Calculated properties

- tetragonal Sn2AgCuPd4 [P4/nmm, no. 129]: r2SCAN energy of formation -0.38 eV per atom
- HfSn4S4Se6 [P3m1], +2% biaxial strain in the (0001) plane, other dimensions held: GW (G0W0@PBE) onset of strong absorption (10 per μm) 2.346 eV, reflectance at 589 nm 29.75 %, refractive index at 589 nm 3.381, extinction coefficient at 589 nm 0.237, refractive index at 193 nm 2.434, extinction coefficient at 193 nm 2.296
- orthorhombic Mn2KCl7 [Cmmm, no. 65]: r2SCAN (remark: not the ground state) mean electron mass 0.57 electron masses
- Ir4AgCu [Amm2]: HSE06 volume 14.2 Å³ per atom
- orthorhombic NiPtCo2 [Pmmm, no. 47]: PBEsol+SOC density of states within about 0.2 eV of the Fermi level 1.141 states/eV per atom, largest spin moment on one atom 1.719 μB, largest orbital moment on one atom, in size 0.093 μB
- In4BP5 [R3m]: r²SCAN+SOC volume 23.0 Å³ per atom
- monoclinic C4H3BrN2 [P2_1/c, no. 14]: LDA hole mass (harmonic mean over directions) 1.698 m_e
- hexagonal Mn2Ge [P6_3/mmc, no. 194], FM state: HSE12s calculated band gap 0.00 eV